Simulation summary

CdCl2-type NiI2 (R-3m) was studied in DFT-LDA (remark: not the ground state; doubtful: it includes the strain energy of another functional's geometry), where its energy of formation equals -0.37 eV/atom. Experimentally, it has a formation enthalpy of -86 kJ/mol, or -0.297 eV/atom (hexagonal). Within LAK, a 2D sheet of InS (#160) (4 layers) (remark: doubtful) is found to have an electron affinity of 4.45 eV. A neutral oxygen-site vacancy (site 3 of 4) in ordered Sn0.25Ge0.5Si0.25O2 (#44) (36-atom cell, from the pure elements) was studied in MACE-MPA-0 (machine-learned potential), where its defect formation energy equals 4.28 eV. SnGe5 (010) (#44) (6.2 Å film, hydrogen-capped) was studied in GGA-PBEsol, where its surface energy relative to the bulk and H2 molecules equals 0.371 J/m². Within DFT-LDA, neutral antisite tellurium on the bismuth sublattice (site 1 of 3) in a sheet of Bi3SbTe6 (20-atom cell, from the pure elements) is found to have a defect formation energy of 1.14 eV. A 2D sheet of GeSb2Se2Te2 (#160) (1 layer) was studied in r2SCANh (remark: doubtful), where its electron affinity equals 3.81 eV. A 2D sheet of ScGe2SbSe5 (#156) (1 layer) was studied in optB88-vdW (remark: doubtful), where its ionization energy equals 6.39 eV. B3 AlSb (110) (11.0 Å film) was studied in rSCAN, where its ionization energy equals 5.13 eV. Measurements on it find an ionisation energy of 5.22 eV (single crystal, (110) face, 2e+17 carriers per cm³, 300 K, p-type, photoemission threshold). Within GGA-PBE, ordered HfSn0.5Si0.5O4 (#119) is found to have a mean electron mass of 0.58 m_e. Within HSE, ordered Cd0.25Hg0.75Te (#215) is found to have a calculated band gap of 0.26 eV. A (0001)-oriented surface of quartz (SiO2) (#152) (5.5 Å film) was studied in HSEsol, where its electron affinity equals 4.45 eV. Experimentally, SiO2 (phase not stated) has an electron affinity of 0.9 eV. ZrHfCN (#119) was studied in PET-OMAD-S (machine-learned potential), where its volume equals 12.0 Å³/atom. Within LAK, Li2AgSn (F-43m) is found to have a density of states within about 0.4 eV of the Fermi level of 0.246 states/eV per atom. Within GGA-PBE, Y3Ag2 (#127) is found to have a lattice constant a of 8.341 Å, a lattice constant c of 3.765 Å, a density of 6.117 g/cm³, a mean distance to the nearest neighbour of 3.088 Å and a shortest distance between two atoms of 2.998 Å. Within GGA-PBEsol, GaAlIn3Sb5 (Cm) is found to have a volume of 32.2 Å³/atom. Within GGA-PBE, the (001) surface of reidite (ZrSiO4) (I41/a) (8.0 Å film) is found to have a surface energy of 0.84 J/m2. N substituting for O (site 2 of 4) in Li4SiO4 (P-1) (1 in 16) was studied in HSE03, where its calculated widest gap near the Fermi level equals 3.107 eV, its calculated gap between filled and empty levels equals 2.121 eV, its net spin moment of the cell equals 1 μB and its largest spin moment on one atom equals 0.522 μB. Copper replacing nickel in rhombohedral NiS (16.7% Cu) was studied in RPBE, where its density of states within about 0.4 eV of the Fermi level equals 0.585 states/eV per atom. Within DFT-LDA, InGa2Sb3 (I-4m2) is found to have a lattice constant a of 4.370 Å and a lattice constant c of 18.67 Å. Within PET-OMAD-S (machine-learned potential), Al substituting for Sn in SnGe6Si (P3m1) (1 in 4) is found to have a substitution energy of -0.08 eV. Within DFT-LDA, TiMoN2 (10-10) (#164) (4.9 Å film) is found to have a work function of 4.30 eV. Within r²SCAN, a sheet of As4S3Se3 (remark: doubtful) is found to have an electron affinity of 4.41 eV. Within MACE-MPA-0+D3(BJ) (machine-learned potential), a 2D sheet of BiSbSe2Te (#160) (2 layers) is found to have a cleavage energy of 0.40 J/m2. Ti4CdAlC2 (P-6m2) was studied in GGA-PBEsol, where its lattice constant a equals 3.049 Å, its lattice constant c equals 13.99 Å, its density equals 5.233 g/cm³, its mean distance to the nearest neighbour equals 2.305 Å and its shortest distance between two atoms equals 2.085 Å. ordered Mg0.5Cd0.25Zn0.25O (010) (#38) (16.0 Å film) was studied in r²SCAN, where its electron affinity equals 4.48 eV. Within rev-vdW-DF2, HfBr4 (#13) (remark: doubtful) is found to have a hole mass (harmonic mean over directions) of 1.117 m_e. Within GGA-PBEsol, Si5C3 (#215) is found to have a shear modulus (Hill average) of 114.3 GPa, a Young's modulus (Hill average) of 278.6 GPa, an elastic constant C11 of 278.3 GPa, an elastic constant C12 of 108.1 GPa, an elastic constant C44 of 139.3 GPa and a Poisson's ratio (Hill average) of 0.218. Within r²SCAN, In5N2P3 (#160) is found to have a density of states within about 0.2 eV of the Fermi level of 0.073 states/eV per atom. Within rVV10, a neutral tellurium-site vacancy (site 4 of 4) in GeBi4Te7 (#164) (36-atom cell, from the pure elements) (remark: doubtful) is found to have a defect formation energy of 1.67 eV. A 2D sheet of W3S4Se2 (#8) (2 layers) was studied in RPBE (remark: doubtful), where its ionization energy equals 5.58 eV. Ti4C3N (#221) was studied in AM05, where its density of states within about 0.4 eV of the Fermi level equals 0.227 states/eV per atom, its shear modulus (Hill average) equals 208.0 GPa, its Young's modulus (Hill average) equals 498.9 GPa, its energy of mixing from TiN and TiC in the Fm-3m structure equals -33.73 meV/atom, its Poisson's ratio (Hill average) equals 0.199 and its longitudinal speed of sound in a polycrystal equals 10.35 km/s. Within PBE+D3(BJ), In3Ga3As2P4 (#8) is found to have a hole mass (harmonic mean over directions) of 0.107 m_e.